Simulation summary

compound & method & remark & result \\
\hline
β-(In0.125Ga0.875)2O3/β-Al0.5In0.25Ga1.25O3 heterojunction (substrate: β-Al0.5In0.25Ga1.25O3(010)) & a dielectric-dependent hybrid + spin-orbit coupling & this method failed a lab check: barrier for holes & VBM of β-(In0.125Ga0.875)2O3 relative to β-Al0.5In0.25Ga1.25O3 -0.122 eV \\
Al0.125Ga0.875As0.5625P0.4375/ZnS0.375Se0.25Te0.375 heterojunction (substrate: Ge(110)) & HSE06 + spin-orbit coupling & - & VBM of Al0.125Ga0.875As0.5625P0.4375 relative to ZnS0.375Se0.25Te0.375 0.260 eV; calculated Eg(Al0.125Ga0.875As0.5625P0.4375) 1.731 eV; calculated Eg(ZnS0.375Se0.25Te0.375) 2.086 eV \\
AlP0.625Sb0.375/Ge on Ge(110) & HSE06 + spin-orbit coupling & - & VBM of AlP0.625Sb0.375 relative to Ge -0.769 eV; calculated Eg(AlP0.625Sb0.375) 1.252 eV; calculated Eg(Ge) 0.716 eV \\
SrZr0.5Hf0.5O3/strontium stannate heterojunction (substrate: SrSnO3(001)) & a dielectric-dependent hybrid + spin-orbit coupling & - & VBM of SrZr0.5Hf0.5O3 relative to SrSnO3 0.105 eV; calculated Eg(SrZr0.5Hf0.5O3) 6.139 eV; calculated Eg(SrSnO3) 4.281 eV \\
potassium niobate/LaGa0.5Sc0.5O3 heterojunction (substrate: SrTiO3(001)) & a dielectric-dependent hybrid + spin-orbit coupling & - & VBM of KNbO3 relative to LaGa0.5Sc0.5O3 -0.017 eV; calculated Eg(KNbO3) 2.983 eV; calculated Eg(LaGa0.5Sc0.5O3) 6.711 eV \\
Si0.03125Ge0.96875/GaAs on GaAs(110) & HSE06 + spin-orbit coupling & - & VBM of Si0.03125Ge0.96875 relative to GaAs 0.568 eV; calculated Eg(Si0.03125Ge0.96875) 0.720 eV; calculated Eg(GaAs) 1.304 eV \\
strontium zirconate/potassium niobate heterojunction (substrate: SrSn0.75Ti0.25O3(001)) & a dielectric-dependent hybrid + spin-orbit coupling & - & VBM of SrZrO3 relative to KNbO3 -0.531 eV; calculated Eg(SrZrO3) 5.869 eV; calculated Eg(KNbO3) 2.866 eV \\
gallium arsenide/HgZnSe (6.25% Hg) heterojunction (substrate: GaAs(110)) & HSE06 + spin-orbit coupling & - & VBM of GaAs relative to Hg0.0625Zn0.9375Se 0.809 eV; calculated Eg(GaAs) 1.304 eV; calculated Eg(Hg0.0625Zn0.9375Se) 2.078 eV \\